DFT results

Calculations on ThCoIn5 [P4/mmm] with DFT-PBE yield an atomic volume of 24 Å^3/atom.
With r2SCAN+rVV10, from the optical spectrum, we obtain for tetragonal CoSiTa4 [P4/mcc] a Drude plasma energy ħω_p of 2.42 eV.
With phonons alone in PBEsol, at 300 K, we obtain for HfNb3Ga2C2 [P3m1] a 300 K mean free path of conduction electrons of 7.3 nm.
Calculations on lautite (AsCuS) with r2SCAN+D4 yield a D_calc of 4.97 g/cm^3, an E_compound − E_competing phases of -24 meV/atom and a D(E_F) of 0.02 per eV per atom. In experiments on AsCuS (lautite, Pna21), the density is 4.878 g/cm³ (from X-ray cell).